Within DFT-r2SCAN, tetragonal IrMg2H5 (P4/nmm) is found to have a calculated density of 5.63 g/cm³, a formation energy ΔEcp relative to the most competing phases of -22 meV/atom and a cohesive energy of the solid of 3.21 eV per atom. Within DFT-PBE, hexagonal Ga2Ru (P6222) is found to have a calculated density of 9.22 g/cm³, a formation energy ΔEcp relative to the most competing phases of 21 meV/atom, a cohesive energy of the solid of 4.37 eV per atom and a density of states at the Fermi energy of 0.016 per eV per atom.